Calculations on Cs2Li2PuTe4 [C2/m] with r2SCAN+rVV10 yield an electron effective mass in a direction tilted 6 degrees from the a axis of 3.1 mₑ, an electron effective mass me* along the b direction of 12 mₑ and an effective electron mass at 6° to the ab-plane normal of 19 mₑ.
Calculations on AgBiPtS3 [P2_12_12_1] with r2SCAN meta-GGA yield a me*[001] of 0.52 mₑ, an electron effective mass me* along the b direction of 0.74 mₑ and a me* along a of 1.8 mₑ.
With r2SCAN+rVV10, we obtain for TlScIn2Br6 [R-3] an in-plane (ab) electron effective mass of 1.4 mₑ and a me*[001] of 0.91 mₑ.
With r2SCAN+rVV10, we obtain for HfTi2S6 [P-31m] an in-plane (ab) electron effective mass of 0.58 mₑ and a me*[001] of 1.6 mₑ.
Calculations on RuBi4I2 [I4/m] with r2SCAN+rVV10 yield an in-plane (ab) electron effective mass of 0.77 mₑ and a me*[001] of 0.65 mₑ.
Calculations on Ag4HfTe4 [I-42m] with r2SCAN+rVV10 yield an in-plane (ab) electron effective mass of 0.59 mₑ and a me*[001] of 1.4 mₑ.
Calculations on LiMn2O2(SO4)2 [P1] with r2SCAN+U yield a me*[001] of 0.25 mₑ.
With r2SCAN meta-GGA, we obtain for KTl2InF6 [I4/m] an in-plane (ab) electron effective mass of 0.48 mₑ and a me*[001] of 1.1 mₑ.
With r2SCAN+U, we obtain for CaFe2Sb2(PO4)6 [R-3] an in-plane (ab) electron effective mass of 41 mₑ and a me*[001] of 32 mₑ.
With r2SCAN meta-GGA, we obtain for Sb3O4F [P2_1/c] an electron effective mass me* along the b direction of 1.1 mₑ, an electron effective mass in a direction tilted 12 degrees from the a axis of 1.3 mₑ and an effective electron mass at 12° to the ab-plane normal of 7.7 mₑ.
Calculations on C10H8N2S [P-1] with r2SCAN+rVV10 yield an effective electron mass at 6° to the ab-plane normal of 2.1 mₑ, an electron mass 19° off the [1−10] direction of 3.3 mₑ and an electron mass 5° off the [110] direction of 9.1 mₑ.
Calculations on BaSr2MoN4 [Pmn2_1] with r2SCAN meta-GGA yield an electron effective mass me* along the b direction of 1.2 mₑ, a me* along a of 1.2 mₑ and a me*[001] of 1.3 mₑ.
With r2SCAN meta-GGA, we obtain for Cs2AgPtO4 [Amm2] a me* along a of 13 mₑ, a me*[001] of 15 mₑ and an electron effective mass me* along the b direction of 20 mₑ.
Calculations on SrI2·6H2O [P321] with r2SCAN+rVV10 yield an in-plane (ab) electron effective mass of 0.38 mₑ and a me*[001] of 0.42 mₑ.
With r2SCAN meta-GGA, we obtain for MgPa2O6 [Pnnm] a me* along a of 16 mₑ, a me*[001] of 35 mₑ and an electron effective mass me* along the b direction of 40 mₑ.
Calculations on AcAlSeO6 [P312] with r2SCAN meta-GGA yield an in-plane (ab) electron effective mass of 0.64 mₑ and a me*[001] of 0.60 mₑ.